First-principles data

Compound	Space group	System	Method	Remark	Result
IrPd	P-3m1	on the lattice of NiPd	DFT (PBEsol)	-	N(E) within ~0.2 eV of E_F 1.058 states/eV per atom
AgAl	P2_13	-	DFT (PBEsol)	-	N(E) within ~0.2 eV of E_F 0.247 states/eV per atom
GaP	P6_3/mmc	-	PBE+D3(BJ)	-	N(E) within ~0.2 eV of E_F 0.362 states/eV per atom; Fermi velocity averaged over the Fermi surface 7.576 10⁵ m/s; energy relative to wurtzite 374.1 meV atom⁻¹
PtB	P63/mmc	-	DFT (LDA)	-	N(E) within ~0.2 eV of E_F 0.477 states/eV per atom; Fermi velocity averaged over the Fermi surface 5.526 10⁵ m/s
Hf4Si5W	R-3m	-	PW91	-	N(E) within ~0.2 eV of E_F 0.283 states/eV per atom
CaHfAg2Sn4	P4/mmm	-	DFT (PBE)	-	N(E) within ~0.2 eV of E_F 0.416 states/eV per atom
FePtSb	P-62m	P = 6 GPa	LAK	-	N(E) within ~0.2 eV of E_F 0.511 states/eV per atom; spin polarization near the Fermi level -34.63 %; maximum site-projected spin moment 2.982 Bohr magnetons
AuAg2Bi2	Cmce	at 0.5 GPa	DFT (r2SCAN)	-	N(E) within ~0.2 eV of E_F 0.414 states/eV per atom
MoN	P63/mmc	+2% biaxial strain in the (0001) plane	DFT (r2SCAN)	-	N(E) within ~0.2 eV of E_F 0.403 states/eV per atom
IMnNiP	P3m1	-	DFT (PBEsol)	-	N(E) within ~0.2 eV of E_F 0.548 states/eV per atom; Fermi velocity averaged over the Fermi surface 2.955 10⁵ m/s; spin polarization near the Fermi level 52.91 %; maximum site-projected spin moment 3.368 Bohr magnetons
ordered Ga1.5Al0.5NP	P3m1	-1% isotropic strain within the (11-20) plane	DFT (PBE)	-	N(E) within ~0.2 eV of E_F 0.077 states/eV per atom
hcp Ag	-	-	WC+SOC	-	N(E) within ~0.2 eV of E_F 0.288 states/eV per atom; Fermi velocity averaged over the Fermi surface 12.99 10⁵ m/s
CNNbTa	P3m1	-2.4% isotropic strain within the (0001) plane	DFT (PBE)	-	N(E) within ~0.2 eV of E_F 0.554 states/eV per atom; total energy per atom referenced to zero strain 11.79 meV atom⁻¹; mean in-plane stress σ_∥ (positive = tensile) -6.372 GPa
FeSe	P4/nmm	-	DFT (LDA)	doubtful	N(E) within ~0.2 eV of E_F 0.747 states/eV per atom; Fermi velocity averaged over the Fermi surface 2.531 10⁵ m/s
TiTaTe4	P-3m1	-	rVV10	-	N(E) within ~0.2 eV of E_F 0.613 states/eV per atom
B2 AlCo	-	-	DFT (PBEsol)	-	N(E) within ~0.2 eV of E_F 0.400 states/eV per atom; Fermi velocity averaged over the Fermi surface 2.930 10⁵ m/s; ħω_p (directional average) 4.022 eV; (ρλ)_avg over directions 17.10 10⁻¹⁶ Ω m²